Compound; Space group; Case; Method; DOS near EF (about ±0.2 eV) [states/eV per atom]; Average Fermi velocity [10⁵ m/s]
gold oxide AuO2; Fmmm; -1.5% biaxial strain in the (001) plane; LAK; 0.756; 2.519